{"formula": "ZnGa2SnP4", "sg": "I-42m", "case": "(110) slab", "xc": "r²SCAN", "E_surf [J/m²]": 0.87}